Computed values

We ran ωB97M-V//ωB97X-D3(BJ) on the gas-phase dissociation ZrF4(py)⁻ → ZrF4⁻ + pyridine (py: pyridine) (remark: not checked against measurements) and found that its dissociation energy at 0 K is 1.50 eV. We ran ωB97X-D3(BJ) on gaseous GeF2Cl⁺ (singlet, cation of: chlorodifluorogermyl radical) and found that its harmonic wavenumber (mode 1 of 6 in ascending order) is 169 cm-1, its harmonic wavenumber (mode 2 of 6 in ascending order) is 200 cm-1, its harmonic wavenumber (mode 3 of 6 in ascending order) is 228 cm-1, its harmonic wavenumber (mode 4 of 6 in ascending order) is 533 cm-1, its harmonic wavenumber (mode 5 of 6 in ascending order) is 835 cm-1 and its harmonic wavenumber (mode 6 of 6 in ascending order) is 875 cm-1. When SiH3SiH2 on Mo(110) is calculated with rev-vdW-DF2, the shortest bond from adsorbate Si to surface Mo is 2.52 Å, the shortest bond from adsorbate H to surface Mo is 1.86 Å, the longest Si-H bond length within the adsorbate is 1.73 Å and the Si-Si bond length within the adsorbate is 2.35 Å. We ran HSE06 on V_Ga in hexagonal gallium(III) nitride (charge 0, spin 3/2, about C3v symmetry, nucleus: N with 4 Ga at 1.94 to 1.96 Å, 3.03 Å from the atom with the most spin, mean of 9 alike) and found that its isotropic ¹⁴N hyperfine coupling a is 0.84 MHz, its axial ¹⁴N hyperfine coupling b (A∥ = a + 2b) is 0.61 MHz, its quadrupole coupling eQVzz/h of ¹⁴N is 0.07 MHz, its net spin on the atom (in its Voronoi cell) is 0.031 electrons, its net s spin on the atom (in its PAW sphere) is 0.001 electrons and its net p spin on the atom (in its PAW sphere) is 0.023 electrons. When a Ga atom (bonded to 4 O; 3.77 Å from the defect) at an O vacancy (charge +2; the missing O was bonded to 2 Ga and 1 Zn; nearest metals Ga at 1.8 Å, Ga at 2.0 Å, Zn at 2.3 Å, Zn at 3.0 Å and Zn at 3.7 Å) in low-density amorphous InGaZnO4 (5.24 g/cm³) is calculated with HSE06 on r2SCAN geometries (remark: such values missed their lab check; a learned potential made the glass; includes a lasting rearrangement of the glass), the quadrupole coupling C_Q of ⁷¹Ga is -18.7 MHz. We ran HSE06-D3(BJ)//r2SCAN+rVV10 on the reaction O-H* + HfCpCl3 → O-Hf(C5H5)Cl2* + HCl (HfCpCl3 = trichloro(cyclopentadienyl)hafnium) on a-WO3 with 4.1 OH/nm² (W native oxide model) (1.46 nm² supercell) (remark: not checked against measurements; one patch of a glass that a learned potential made) and found that its reaction energy (from the separated reactants to the adsorbed products) is -0.85 eV, its reaction energy (from the separated reactants to the separated products) is -0.81 eV and its desorption energy of the gaseous product is 0.04 eV. When silver as a solute on the (111) face of nickel (space group Fm-3m) (surface: unreconstructed (557), step type: A, terrace width: 12.0 Å, step length per Ag: 7.3 Å, substitution site: step-edge Ni) is calculated with RPBE on rescaled PBEsol geometries, the magnetic moment of Ag is 0.0 μB. We ran B2GP-PLYP-D3(BJ)//ωB97X-D3(BJ) on the gas-phase dissociation MoMeCl3 → MoCl3 + CH3 (remark: not checked against measurements) and found that its bond dissociation energy at 0 K is 2.32 eV. When the surface reaction Mo(NH2)Cl(ads) + H(ads) → Mo(NH2)(ads) + HCl(ads) on Mo/N-terminated β-Mo2N(001) is calculated with harmonic transition-state theory on rev-vdW-DF2 (remark: this method missed its lab check on barriers; the program warned about an electronic state; the saddle is only one stage's, and another may be higher; DFT didn't follow the whole path), the log10 of the forward rate constant in s⁻¹ (200 °C, per site at unit coverages) is -17.8, the log10 of the forward rate constant in s⁻¹ (300 °C, per site at unit coverages) is -12.3 and the log10 of the forward rate constant in s⁻¹ (400 °C, per site at unit coverages) is -8.4. When gaseous La(OH) (name: hydroxolanthanum) is calculated with ωB97M-V//ωB97X-D3(BJ) (remark: not a one-electron transition, so may not be a spectrum's first strong band), the change in the cation's energy on relaxing from the neutral's geometry is -0.03 eV. When a freestanding 0.61 nm (111) film of cobalt disilicide (space group Fm-3m) (slab of 6 atomic layers cleaved to leave Si 0.77 Å above the underlying Co plane on each face, upper face carrying an ordered array of 8.2 O adatoms per nm²) is calculated with r²SCAN, the density of states at the Fermi level (per atom of the conductor) is 0.553 states/(eV atom). We ran PBE0-D3(BJ)/SMD//B3LYP-D4 on Si-O scission by HF2⁻(aq) in Si(OH)3-OZr(OH)3 (Zr silicate cluster) (associative attack at 1 molar etchant, with 3 more water molecules included explicitly) (remark: this method missed its lab check; the change with temperature is unreliable; the metal has fewer neighbors than in many solids, so may react far more easily than its film; the metal may hold too few waters; forms with a further bridge, which can be much lower, were left out) and found that its log10 of the Eyring rate per bond in s⁻¹ (80 °C, 1 mol/L of etchant) is 4.9. We ran PBEsol on rescaled r2SCAN geometries on the B_i-O_i defect pair in copper (space group Fm-3m) (108-site supercell, B–O distance 1.35 Å, 3 shared host neighbors, B coordinated by 6 Cu and O by 4 Cu) (remark: not checked against measurements; the lone B has another site of nearly the same energy) and found that its binding energy (positive if they attract) is 0.247 eV. We ran r2SCAN+rVV10 on O-deficient orthorhombic Pca2_1 ZrO2 with uncompensated vacancies on 1.56% of the O sites (Zr32O63 supercell, 0% biaxial strain in the (001) film plane, monodomain, long axis in direction 1 and fluorite-referenced polarization in direction 3) (remark: not checked against measurements) and found that its elastic constant C44 is 87 GPa, its elastic constant C55 is 90 GPa and its elastic constant C66 is 127 GPa. When a short-circuited capacitor of tetragonal P4mm BaTiO3(001) with Rh-terminated RhAl(001) electrodes (16 cation planes thick, ending in TiO2 below and BaO above, CsCl-type RhAl strained to fit the film, abrupt single-domain model, polarized toward the top interface, at the interface that the polarization points away from) is calculated with r2SCAN+rVV10 (remark: not checked against measurements; the electrode is strained by up to 5.7%), the distance from the film's outermost cations to the electrode's first plane is 2.19 Å, the buckling of the electrode's first plane is 0.01 Å, the Bader charge of the nearer half of the electrode is 1.70 e/nm², the mean Bader charge of the film's outermost O is -1.19 e and the greatest height of the film's O beyond its outermost cations is 0.11 Å. We ran r2SCAN with half a core hole on a hydroxyl's O at interstitial H (charge +1) in amorphous In-Ga-Zn-O (In:Ga:Zn = 4:1:1) (remark: such values missed their lab check; a learned potential made the glass; some sites aren't minima in HSE06; some sites include a lasting rearrangement of the glass) and found that its centroid of the O K-edge absorption (over 528 to 548 eV, with 1 eV broadening, calibrated to ZnO's measured peak, mean over the 5 sites where it's bonded to 2 In and 1 Zn) is 539.96 eV, its centroid of the O K-edge absorption (over 528 to 548 eV, with 1 eV broadening, calibrated to ZnO's measured peak, mean over the 5 sites where it's bonded to 3 In) is 539.89 eV, its shift of the onset of the O K-edge absorption (relative to the same atom without the defect, mean over 16 sites) is 2.01 eV, its shift of the onset of the O K-edge absorption (relative to the same atom without the defect, lowest of 16 sites) is 1.11 eV, its shift of the onset of the O K-edge absorption (relative to the same atom without the defect, highest of 16 sites) is 2.50 eV and its scatter (1σ) of the shift of the onset of the O K-edge absorption (over 16 sites) is 0.41 eV. When the reaction [C2H3O2]* + Mo(PhEt)2 → [C2H3O2]Mo(PhEt)* + PhEt (Mo(PhEt)2 = bis(ethylbenzene)molybdenum) at a full inhibitor layer of acetic acid (bound by AcOH + NH2* → C2H3O2* + NH3; 4.3 per nm²), less one molecule per cell, on a-Si3N4 with an areal density of 4.3 per nm² for NH2 and 4.3 per nm² for NH (1.16 nm² periodic slab, gas held at 10 Pa) is calculated with transition-state theory on ωB97M-V//r2SCAN+rVV10 (remark: not checked against measurements; from a constrained structure, not a true saddle; its edge-sharing tetrahedra may be unusually reactive; one patch of a glass that a learned potential made; the constraint may raise the top; the slab has a lower form; with estimated vibrations), the Arrhenius activation energy of the reaction from the adsorbed state (250 °C) is 2.26 eV, the log10 of the rate constant of the reaction from the adsorbed state in s⁻¹ (250 °C) is -10.2 and the log10 of the reaction probability per collision (250 °C) is -17.4. We ran ωB97M-V/SMD//B3LYP-D4 with no outer waters on aqueous [Cu(C2O4)2]³⁻ (distorted T-shaped, singlet, ligand bound by 3 carboxyl O; ligand, in any protonation state: oxalate) and found that its intrinsic atomic orbital charge on Cu is 0.69 e and its mean intrinsic atomic orbital charge per oxalate ligand is -1.85 e. When a C atom (bonded to 2 H, O and C) of intact adsorbed EtOH on dried amorphous SiO2, with strained, exposed Si and 1.4 free OH per nm² (coverage 0.69 per nm²) is calculated with HSE06 ΔSCF on r2SCAN+rVV10 geometries (remark: its lab check passed, but had no case like this; one small patch, and a learned potential made the glass; the surface is metastable, as it has a lower form), the core-level C 1s binding energy (from the vacuum level of the adsorbate-free surface, calibrated to one measured line) is 293.69 eV. When the reaction AlCl2* + F* + HCl(g) → AlCl3* + HF(g) at a top Al atom (originally bonded to 5 F) on 5-fold site of α-AlF3(01-12) (1.92 nm² surface cell) is calculated with HSE06-D3(BJ)//r2SCAN+rVV10 (remark: not checked against measurements; a state may be metastable), the reaction energy of the ligand's uptake is 1.48 eV. We ran scalar-relativistic r2SCAN on a pair of neutral Nb and Ag atoms in vacuum (lowest-energy electronic state found) and found that its energy of the next electron configuration found above the lowest (0.7 Å apart) is 0.96 eV, its energy of the next electron configuration found above the lowest (0.8 Å apart) is 0.70 eV, its energy of the next electron configuration found above the lowest (0.9 Å apart) is 0.91 eV, its energy of the next electron configuration found above the lowest (1 Å apart) is 0.84 eV, its energy of the next electron configuration found above the lowest (1.1 Å apart) is 0.58 eV and its energy of the next electron configuration found above the lowest (1.2 Å apart) is 0.29 eV. When interstitial O in a heterostructure of amorphous HfO2 between Ti3AlC(001) electrodes (interface 1, 9.1 Å from the electrode's outermost plane, within the amorphous HfO2, 7.2×10¹³ per cm²) is calculated with r²SCAN (remark: one site in one model; the oxide holds a little charge at the Fermi level), the charge state at the electrode's Fermi level is -2 e. We ran PBE0-D3(BJ)//ωB97X-D3(BJ) on the gas-phase dissociative ionization e⁻ + IrCp(C2H4)(CO) → IrCp(C2H4) + CO⁺ + 2 e⁻ (remark: not checked against measurements) and found that its thermochemical threshold energy at 0 K is 16.79 eV. We ran rev-vdW-DF2 on Al(iPr-amd)(CH3)2* → Al(CH3)2* + iPr-amd* on Al/Co-terminated CoAl(110) (iPr-amd: N,N'-diisopropylacetamidinate) and found that its Al-N distance in the transition state (breaking bond) is 2.94 Å, its magnitude of the transition state's imaginary frequency (rigid slab) is 46 cm-1, its net Bader charge on the adsorbate in the transition state is -0.24 e and its zero-point correction to the forward barrier is -0.02 eV. When interstitial H in amorphous In-Ga-Zn-O with an In:Ga:Zn atomic ratio of 1:1:4 (156-atom cell, configuration 1, Fermi energy at the conduction band edge, ½H2 reference) is calculated with r²SCAN (remark: a learned potential made the glass; the activation energy is too high, to judge by measurements), the lowest formation energy plus long-range migration barrier (charge +1) is 0.11 eV. When Y on Si's site paired with one Si vacancy in YSi (space group Cmcm) is calculated with r²SCAN (remark: not checked against measurements; uses lower magnetic states in which it wasn't relaxed), the migration volume (along c) is 7.5 Å³, the Vineyard attempt frequency (along c) is 70 THz and the magnitude of the saddle's imaginary frequency (along c) is 4.6 THz. We ran r2SCAN-D4/SMD//B3LYP-D4 on HCl-mediated Si–N bond cleavage in the Si(NH2)3-NH2 cluster model of SiN_x in water (3 additional explicit water molecules, 1 M preassociated etchant, direct pathway without adduct formation) (remark: this method missed its lab check; a lower path may exist; ωB97M-V's Si-N barriers are far below those from measured etch rates) and found that its Gibbs energy barrier at 25 °C (largest rise from the reactants or any minimum reached first) is 54.0 kJ/mol and its log10 of the Eyring rate per bond in s⁻¹ (25 °C, 1 mol/L of preassociated etchant) is 3.3. We ran PBEsol + a wind-force scattering model on the hop of a single Cr impurity into an adjacent Ru vacancy in ruthenium metal (space group P6_3/mmc) (migration path of 2.64 Å, initial-to-final site vector (0.33, 0.67, 0.5) in crystal coordinates) (remark: the same calculation in r2SCAN missed its lab check; rough, as the atom's moment jumps along the path; the functionals differ widely; its sign is often wrong in transition metals) and found that its electron-wind coefficient K, the wind's effective charge times the resistivity (negative if pushed along the electron flow) (current along the jump) is 135 μΩ cm. When the gas-phase reaction SiH3(NHEt) → SiH3(NH2) + C2H4 is calculated with CCSD(T)//PBE0-D3(BJ) (remark: not checked against measurements), the reaction enthalpy at 298 K is 61.9 kJ/mol. We ran r2SCAN+rVV10 on acetone adsorbed on Si0.5Ge0.5(100)-(2×1), with one H on each dimer atom (coverage 0.82 per nm², reacted: C3H7O (with H from the surface, on Si)) (remark: not checked against measurements; one random arrangement of the alloy; other products may be lower) and found that its reactive adsorption energy from the gas (negative if exothermic) is -1.78 eV. When cyclo[CH(SiI3)CHCHCHCH]* ⟶ (Cp)* + SiI3* on TaSi2(10-12) with Si termination is calculated with rev-vdW-DF2 (remark: this method missed its lab check), the activation barrier from the adsorbed reactant is 0.84 eV and the energy of the transition state relative to the gas-phase reactant is -0.63 eV. We ran r2SCAN with HSE06 band edges on W_Ga in beta-gallium(III) oxide (space group C2/m) (on the 4i site with 6 O neighbours at a mean 2.00 Å, with chemical potentials relative to the elements of 0 eV for W and 0 eV for Ga) (remark: an unsure finite-size correction; not checked against measurements) and found that its formation energy with Fermi level at valence band top (charge +3) is -6.34 eV.